DFT results

According to transition-state theory on rev-vdW-DF2//r2SCAN+rVV10, ethanol adsorbed on methylated amorphous SiO₂ as a model for SiOCH, with 2.8 Si–CH₃ nm⁻² and 1.4 OH nm⁻² (1.45 nm² supercell) (remark: not checked against measurements; one patch of a glass that a learned potential made; the slab may have a lower form) has an Arrhenius activation energy of molecular desorption at 250 °C of 0.61 eV, a log10[k_des,mol (s⁻¹)] at 150 °C of 9.2, a log10[k_des,mol (s⁻¹)] at 250 °C of 10.6, a log10[k_des,mol (s⁻¹)] at 350 °C of 11.5 and a log10[k_des,mol (s⁻¹)] at 450 °C of 12.2.

At the r2SCAN meta-GGA level, an O atom (bonded to 1 In and 2 Ga; to 2 In and 2 Ga without the defect; 3.10 Å from the defect) at an O vacancy (charge 0; the missing O was bonded to 2 In and 1 Ga; nearest metals In at 1.7 Å, In at 1.8 Å, Ga at 2.4 Å, Ga at 3.5 Å and In at 3.7 Å) in amorphous InGaZnO₄ quenched at 270 K/ps (remark: such values missed their lab check; a learned potential made the glass; includes a lasting rearrangement of the glass) shows a NQCC C_Q for ¹⁷O of 2.97 MHz and a ηQ of 0.70.

According to one-shot HSE06 on r2SCAN+rVV10 orbitals and geometries, a free-standing wurtzite (P6_3mc) GaN(112̄0) slab with 10 cation layers (after in-plane lattice relaxation, areas referred to the as-cut slab, bare surfaces) (remark: not checked against measurements) has a surface energy per unit area (mean of both faces) of 1.87 J/m^2 and an energy difference ΔE relative to the bulk P63mc wurtzite polymorph of 334.4 meV per cation.

At the ωB97M-V/SMD//B3LYP-D4 level, the third transition state in the aqueous cleavage of the Sn-O bond of Sn(CH3)(OH)2-OSn(OH)2CH3 (a cluster model of a tin-oxo resist) by NH3 (3 further explicit waters, etchant at 1 mol/L, a path on which the metal first binds the new group; at this point: Sn-O breaks) shows a Wiberg bond order between the central Sn and the leaving O of 0.09, a net atomic charge of the tin centre from intrinsic atomic orbitals of 1.82 e and an IAO-derived partial atomic charge on the O being displaced of -0.87 e.

According to PBEsol on HSE06 geometries, Sn on Hf's site next to interstitial H in monoclinic HfO2 [P21/c] (charge 0, spin 1/2, about C1 symmetry, nucleus: O with 1 H at 0.97 Å, 2 Hf at 2.14 to 2.24 Å and 1 Sn at 2.29 Å, 2.29 Å from the atom with the most spin) (remark: this charge is never the stable one) has an isotropic ¹⁷O HFCC of -69.2 MHz, a ¹⁷O anisotropic hfi parameter (A∥ − a)/2 of -8.14 MHz, a CQ(¹⁷O) of -5.78 MHz and a ∫(ρ↑ − ρ↓) dV over the atom's Voronoi cell of 0.060 electrons.

According to rev-vdW-DF2, dissociation of adsorbed P2 into 2 adsorbed P atoms on Mo(321) (remark: this method missed its lab check; no saddle, as the path falls straight to the products) has a ΔE_max of the proposed path vs. adsorbed reactant of 0.15 eV.

At the transition-state theory on r2SCAN+rVV10 (no better than guessing on published processes) level, the initial uptake of bis(ethylbenzene)molybdenum with no inhibitor on clean Pt(111) compared with amorphous SiO₂ with an OH density of 4.1 nm⁻² (precursor pressure of 10 Pa) (remark: this method missed its lab check on sticking probabilities; first steps on ideal surfaces, not a film's selectivity; one patch of a glass that a learned potential made; the limits are for a further step that takes 1 s or no time; the slab has a lower form; this approach missed its lab check on selectivity; uptake on Pt(111) may be too high; uptake on SiO2 is rough) shows a lower bound on log10 of the ratio of uptake rates, Pt(111) to SiO₂, at 150 °C of 5.9, a lower bound on log10 of the ratio of uptake rates, Pt(111) to SiO₂, at 250 °C of 5.9, a lower bound on log10 of the ratio of uptake rates, Pt(111) to SiO₂, at 350 °C of 5.9, an upper bound on log10 of the uptake-rate ratio, Pt(111) to SiO₂, at 150 °C of 7.4, an upper bound on log10 of the uptake-rate ratio, Pt(111) to SiO₂, at 250 °C of 9.7 and an upper bound on log10 of the uptake-rate ratio, Pt(111) to SiO₂, at 350 °C of 11.3.

According to HSE06-D3(BJ)//r2SCAN+rVV10 with a CCSD(T) cluster correction, the etch step (*Si)GeI3 + HCl(g) → *SiH + GeI3Cl(g) (HCl breaking the last Ge-Si back bond) on Si(111) terminated with one H per outermost Si atom (1.15 nm² surface cell) (remark: not checked against measurements) has an adsorption energy of the reactant in the initial state, negative when bound of -0.23 eV, an energy change of reaction, separated reactants to products after desorption of 0.45 eV, a reaction energy with products still adsorbed, relative to the separated reactants of 0.06 eV and a desorption energy of the volatile product of 0.39 eV.